compound  case  method  remark  core-level O 1s binding energy (from the vacuum level of the adsorbate-free surface, calibrated to one measured line) [eV]  core-level O 1s binding-energy shift (relative to the substrate's own line) [eV]
(101) face of alpha-cristobalite SiO2 carrying 4.9 hydroxyls per square nanometre as single silanols  surface O atom (bonded to H and Si, and to Hf of the adsorbate; level with the adsorbate-free surface's top heavy atom) beside the adsorbed product of the step O-Hf(NEtMe)3* + MeNH2 → O-Hf(NHMe)(NEtMe)2* + HNEtMe (earlier: Hf(NEtMe)4 binds at O-H and loses NEtMe as HNEtMe), coverage 0.61 per nm²  HSE06 ΔSCF on r²SCAN+rVV10 geometries  its lab check passed, but had no case like this; the product may have lower forms  538.97  1.02